Simulation summary

## As₂BiPZn₃ [No. 187]
PET-MAD-S 1.6 (machine-learned potential) results
remark: without LO-TO splitting
top optical phonon: 334 cm⁻¹